According to r2SCAN meta-GGA, the 119Sn Mössbauer parameters of SnAu4Ag2 (Cmmm) has a chemical isomer shift of tin relative to SnO2 or CaSnO3 of 2.24 mm/s, a nuclear quadrupole splitting of Sn of 0.27 mm/s, a Vzz(Sn) of -3.13 ×10²¹ V/m² and a Sn quadrupolar asymmetry parameter ηQ of 0.41.
At the r2SCAN+U level, CrCuNa2F7 (Pnma) shows a B0 of 52 GPa.
At the r2SCAN meta-GGA level, B2AsP (P-4m2) shows a magnitude of the As quadrupole coupling constant of 1.80 MHz, an As NQR frequency ν_NQR (highest line) of 0.902 MHz, a Vzz(P) of -0.03 ×10²¹ V/m² and a P quadrupolar asymmetry parameter ηQ of 0.00.
At the r2SCAN meta-GGA level, Ta2Ru3Pt3 (Pmmm) shows a Ta–Ru nearest-neighbor distance of 2.70 Å, a Ru–Pt nearest-neighbor distance of 2.73 Å and a Pt–Pt nearest-neighbor distance of 2.74 Å.
According to r2SCAN+rVV10, C10H8N2O2 (Pc) has a mean Bader charge on carbon atoms of 0.38 e, a mean Bader charge on hydrogen atoms of 0.17 e, a mean Bader charge on oxygen atoms of -1.25 e and a mean Bader charge on nitrogen atoms of -1.34 e.
According to r2SCAN meta-GGA, La2PdCu3P4 (P-4m2) has a Cu–P nearest-neighbor distance of 2.34 Å, a Pd–P nearest-neighbor distance of 2.49 Å and a La–P nearest-neighbor distance of 3.16 Å.
At the r2SCAN+rVV10 level, U3Cs2S8 (C2/m) shows a hole effective mass along the b axis of 0.65 m₀ and a hole effective mass along c of 12 m₀.
At the r2SCAN meta-GGA level, Ta2FeCoRh2Zn2 (P-4m2) shows a real part of the dielectric function at 633 nm of 14 and an ε2 at 633 nm of 23.
At the r2SCAN meta-GGA level, Ga3CoCa (I4mm) shows an average Bader volume per Ca atom of 13.8 Å^3, an average Bader volume per Co atom of 17.1 Å^3 and an average Bader volume per Ga atom of 19.8 Å^3.
According to r2SCAN+rVV10, SrSn4Te5 (Immm) has an average electron effective mass of 0.14 m₀.
At the r2SCAN+rVV10 level, stannite HgCu2GeTe4 shows an occupation n_3d per Cu atom of 9.8, a Cu 3d-band center vs. EF (occupied states) of -2.54 eV, an occupation n_5d per Hg atom of 10, a Hg 5d-band center vs. EF (occupied states) of -7.44 eV, an occupation n_4s per Ge atom of 1.5 and a Ge 4s-band center vs. EF (occupied states) of -9.72 eV.
According to r2SCAN+rVV10, C14H13ClN2PdS (P-1) has an electron effective mass along a of 4.1 m₀.
According to r2SCAN+rVV10, C9H21ClF3N3Si (R3c) has a conduction-band density-of-states effective mass of 2.0 m₀, a conduction-band effective DOS at 300 K of 7.3e+19 cm⁻³, an energy of the next conduction band above the lowest one of 0.04 eV, a hole density-of-states effective mass of 31 m₀, a NV (300 K) of 4.3e+21 cm⁻³ and an energy spacing of the two uppermost valence bands of 0.00 eV.
According to r2SCAN meta-GGA, Ta (Im-3m) has an occupation n_5d per Ta atom of 4.0 and a Ta 5d-band center vs. EF (occupied states) of -1.70 eV.
At the r2SCAN meta-GGA level, Sr2Zn3In6 (P-62m) shows an E_f of -0.4 eV atom⁻¹.
According to r2SCAN meta-GGA, IrBaSi (Cmce) has a PDOS(EF) of barium 5d orbitals per eV per atom of Ba of 0.33, a PDOS(EF) of iridium 5d orbitals per eV per atom of Ir of 0.25 and a PDOS(EF) of silicon 3p orbitals per eV per atom of Si of 0.32.